Simulation summary

Formula & Symmetry & Case & Theory & Result \\
\hline
As4 Ca3 In2 & No. 58 & Sn replacing In (SnIn) & r²SCAN+rVV10 with HSE06 band edges & (+/0) defect level above the top of the valence band 0.85 eV; (+/0) defect level below the bottom of the conduction band 0.02 eV \\
Al1 In1 N2 & No. 33 & (010) surface plane, top layer N, then InAl, from the bulk band edges & r²SCAN & CBM depth below vacuum 3.90 eV \\